First-principles data

With ωB97M-V//r2SCAN+rVV10, we obtain for the reaction C6H4N3* + H2O → benzotriazole + OH* at a full inhibitor layer of benzotriazole (bound by benzotriazole + OH* → C6H4N3* + H2O; 2.1 per nm²) on non-crystalline SiO2 with 4.1 surface OH groups per square nanometer (in-plane cell area 1.45 nm²) (remark: r2SCAN+rVV10 missed its lab check on layers' densities and losses; one patch of a glass that a learned potential made; the slab has a lower form) a reaction energy with the products still adsorbed, referenced to the separated reactants of -1.03 eV, a reaction energy from the separated reactants to the separated products of -0.21 eV and a ΔE_des (gaseous product) of 0.82 eV.
With HSE06-D3(BJ)//r2SCAN+rVV10, we obtain for the reaction F* + H* → HF(g) (recombinative desorption) at the two atoms of one dimer (Si-F and Si-H) on 2×1-reconstructed Si(001) with all other surface sites terminated by H (A_cell = 2.36 nm²) (remark: not checked against measurements) a reaction energy ΔE with the products at infinite separation of 3.06 eV, a reaction energy (to the adsorbed products, before desorption) of 2.77 eV and an energy of desorption of the volatile reaction product of 0.29 eV.
With r2SCAN+rVV10//rev-vdW-DF2, we obtain for C2H2(ads) → CHC(ads) + H(ads) on NiAl(110) with mixed Al/Ni termination (remark: not checked against measurements) a ΔEr (each adsorbed species calculated separately) of 0.38 eV.
With rev-vdW-DF2 on r2SCAN+rVV10 geometries, we obtain for the reaction Si-O + H2O → Si-OH + H-O of one molecule with one Si-O bond in borosilicate glass with an atomic ratio B:Si = 4:15 (modeled as Si30B8O72) (at one 1.63 Å bond picked for a low transition state and for a low product, with the attacked Si bonded to 4 O, and the leaving O to 1 B and 1 Si at an angle of 137° to the bond) (remark: the same calculation in r2SCAN+rVV10 missed its lab check on reaction energies; the glass is a bond-switching model) an energy of reaction from the separated gas molecule and glass, negative when energetically favored of -0.63 eV.
With optB88-vdW//r2SCAN+rVV10, we obtain for the reaction HfCp(NMe2)3 → Hf(C5H5)(NMe2)2* + NMe2* (HfCp(NMe2)3 = (cyclopentadienyl)tris(dimethylamido)hafnium) at a full inhibitor layer of 1,2,4-triazole (bound by triazole → C2H3N3*; 3.8 per nm²), less one molecule per cell, on bare Ru(0001) (1.57 nm² cell) (remark: not checked against measurements) a reaction energy with the products still adsorbed, referenced to the separated reactants of -0.77 eV.
With optB88-vdW//rev-vdW-DF2, we obtain for SiF4(ads) → SiF3(ads) + F(ads) on hexagonal MoSi2(10-11) (Si termination) (remark: not checked against measurements) a ΔEr (each adsorbed species calculated separately) of -0.24 eV.
Calculations on AlCl + H → Al + HCl (all species adsorbed on Rh(111)) with rev-vdW-DF2 (remark: this method puts whole depositions too far uphill) yield a ΔEr (each adsorbed species calculated separately) of 2.03 eV.
Calculations on the reaction CpH* → (Cp)* + H* on Si-terminated IrSi(011) (axes b < a < c) with optB88-vdW//rev-vdW-DF2 (remark: not checked against measurements) yield a ΔEr (each adsorbed species calculated separately) of 0.42 eV.
With optB88-vdW//rev-vdW-DF2, we obtain for the surface reaction COOH_ads → COH_ads + O_ads on single-crystal Mo(321) (remark: not checked against measurements) a ΔEr (each adsorbed species calculated separately) of -1.22 eV.
Calculations on the reaction SiN(CH3)2* + H* → HN(CH3)2* + Si* on Si-terminated C49-TiSi2(021) (axes a < c < b) with RPBE//rev-vdW-DF2 (remark: not checked against measurements) yield a ΔEr (each adsorbed species calculated separately) of 0.41 eV.
Calculations on Al(CH3)2Cl(ads) → Al(CH3)2(ads) + Cl(ads) on θ-CuAl2(001) (Al termination, N precoverage 10.9 nm⁻²) (slab cell with a surface area of 1.46 nm²) with RPBE//rev-vdW-DF2 (remark: this method puts whole depositions too far uphill; the surface itself rearranges; may include a further rebuilding of the surface) yield a ΔEr (each adsorbed species calculated separately) of 0.80 eV.
With optB88-vdW//rev-vdW-DF2, we obtain for the reaction Si3H8* → SiH3SiHSiH3* + H* on Ru/Si-terminated CsCl-type RuSi(110) precovered with 1.2 dmbd per nm² (1.7 nm² cell, dmbd: 2,3-dimethylbutadiene) (remark: not checked against measurements; an adsorbate has partly split; it may split as it lands; a bond is so stretched that an adsorbate may be little more than its pieces; an adsorbed state may be short-lived) a ΔEr (each adsorbed species calculated separately) of 0.70 eV.
Calculations on the reaction Mg(C5H5)2(g) + H* → MgC5H5* + C5H6(g) (exchange with a surface group; the molecule's C atom bonds to the surface group's H atom, and the rest of the molecule stays on the surface) at a surface Al atom on hydrogen-covered AlN(0001) (three-quarters of the surface atoms H-terminated, A = 1.00 nm² per cell) with rev-vdW-DF2//r2SCAN+rVV10 (remark: not checked against measurements; the product isn't quite the equation's) yield a reaction energy ΔE, separated reactants → adsorbed products (before desorption) of -2.44 eV.
With rev-vdW-DF2, we obtain for the reaction Ti(CH3)(Cp)* → Ti(Cp)* + CH3* on N/Ti-terminated TiN(100) (remark: this method puts whole depositions too far uphill) a ΔEr (each adsorbed species calculated separately) of 1.20 eV.
Calculations on the elementary step CH3CH* + O* → CH2CH* + OH* on Co(0001) with RPBE//rev-vdW-DF2 (remark: not checked against measurements) yield a ΔEr (each adsorbed species calculated separately) of 0.32 eV.
With optB88-vdW//r2SCAN+rVV10, we obtain for the reaction O-H* + PH3 → O-PH2* + H2 on amorphous Si2N2O (1.7 NH2/nm², 3.4 OH/nm², 3.4 NH/nm²) (in-plane cell area 1.18 nm²) (remark: not checked against measurements; its edge-sharing tetrahedra may be unusually reactive; one patch of a glass that a learned potential made; the gaseous product is hardly bound there; the slab has a lower form) a reaction energy with the products still adsorbed, referenced to the separated reactants of 0.14 eV.
With RPBE//rev-vdW-DF2, we obtain for the reaction H2O* + I* → HI* + OH* on Co/Si-terminated CoSi(100) (remark: not checked against measurements) a ΔEr (each adsorbed species calculated separately) of 0.66 eV.
Calculations on the reaction O-H* + HfCp2Cl2 → O-Hf(C5H5)2Cl* + HCl (HfCp2Cl2 = dichlorobis(cyclopentadienyl)hafnium) at a full inhibitor layer of bis(dimethylamino)dimethylsilane (bound by SiMe2(NMe2)2 + H* → SiC4H12N* + C2H7N; 1.7 per nm²) on non-crystalline HfO2 with 6.7 surface OH groups per square nanometer (in-plane cell area 1.19 nm²) with rev-vdW-DF2//r2SCAN+rVV10 (remark: not checked against measurements; one patch of a glass that a learned potential made) yield a reaction energy from the separated reactants to the separated products of 1.46 eV.
Calculations on CH3CH2CHC(ads) → CH3CHCHC(ads) + H(ads) on NiSi(111) with mixed Ni/Si termination with rev-vdW-DF2 (remark: not checked against measurements) yield a ΔEr (each adsorbed species calculated separately) of 0.05 eV.
Calculations on the reaction [C4H10O3Si]H* + HfCl4 → [C4H10O3Si]HfCl3* + HCl at a full inhibitor layer of butyltrihydroxysilane (bound by Si(nBu)(OH)3 + NH2* → SiC4H11O3* + NH3; 3.4 per nm²) on a-Si3N4 with an areal density of 4.3 per nm² for NH2 and 4.3 per nm² for NH (in-plane cell area 1.16 nm²) with HSE06-D3(BJ)//r2SCAN+rVV10 (remark: not checked against measurements; its edge-sharing tetrahedra may be unusually reactive; one patch of a glass that a learned potential made; the slab has a lower form) yield a reaction energy from the separated reactants to the separated products of -0.69 eV.
With rev-vdW-DF2//r2SCAN+rVV10, we obtain for the reaction O-H* + O-Mg(C5H5)* → (O)2Mg* + CpH (later ligand exchange; following O-H* + MgCp2 → O-Mg(C5H5)* + CpH; the grafted Mg is bonded to one O and two OH of the surface) on hydroxyl-terminated α-Al2O3(0001), 15.3 bridging OH per nm² (in-plane supercell area 1.37 nm²) (remark: not checked against measurements) a reaction energy with products at infinite separation of 1.45 eV, a reaction energy to the adsorbed products, before desorption of 0.66 eV and a desorption energy of the volatile product of 0.80 eV.
Calculations on the ligand transfer O* + MoF6 → O-MoF5* + F*, which hands F to a top Ga atom (originally bonded to 3 O) on bare β-Ga2O3(010) (1.37 nm² cell) with r2SCAN+rVV10 (remark: not checked against measurements; other bonds change too; the surface is metastable, as it has a lower form) yield a best-site reaction energy, ΔEr, with the separated reactants as the zero of energy of -3.69 eV.
With HSE06-D3(BJ)//r2SCAN+rVV10, we obtain for the reaction O-H* + Hf(NMe2)4 → O-Hf(NMe2)3* + HNMe2 (Hf(NMe2)4 = tetrakis(dimethylamido)hafnium) at a full inhibitor layer of (dimethylamino)trimethylsilane (bound by SiMe3(NMe2) + H* → SiC3H9* + C2H7N; 2.7 per nm²) on OH-terminated a-MoO3 (4.1 OH/nm²) as a model for molybdenum native oxide (in-plane cell area 1.46 nm²) (remark: not checked against measurements; a surface atom is drawn up, over an unknown barrier; its electronic state is in doubt; may be too low, as electrons probably enter the slab's coarsely sampled conduction band; one patch of a glass that a learned potential made) a reaction energy with the products still adsorbed, referenced to the separated reactants of -1.61 eV and a reaction energy from the separated reactants to the separated products of -0.87 eV.
With rev-vdW-DF2//r2SCAN+rVV10, we obtain for the reaction [C5H7O2]* + Hf(NMe2)4 → NMe2* + [C5H7O2]Hf(NMe2)3* (Hf(NMe2)4 = tetrakis(dimethylamido)hafnium) at a full inhibitor layer of acetylacetone (enol) (bound by Hacac + OH* → C5H7O2* + H2O; 3.1 per nm²) on non-crystalline Ta2O5 with 4.7 surface OH groups per square nanometer (in-plane cell area 1.27 nm²) (remark: not checked against measurements; a product has no bond to the surface, and might desorb; one patch of a glass that a learned potential made; other bonds change too; the slab has a lower form) a reaction energy with the products still adsorbed, referenced to the separated reactants of -0.85 eV.